First-principles data

GaCl$_{3}$ (P$\bar{1}$) (under an applied pressure of 8 GPa) was studied in rev-vdW-DF2, where its median optical excitation energy equals 8.426 eV.